First-principles data

Calculations on an F atom (bonded to C; one of 6 alike) of intact adsorbed hexafluoroacetylacetone (enol) on (2×2)-O/Ru(0001) (0.25 ML, hcp hollow) (areal coverage of 0.99 per square nanometer) with PBEsol ΔSCF on r2SCAN+rVV10 geometries (remark: not checked against measurements) yield a core-level F 1s binding-energy shift (relative to F bonded to C in gaseous Hhfac, a mean over 6 such atoms, after adding the adsorbate-free surface's work function) of -1.92 eV.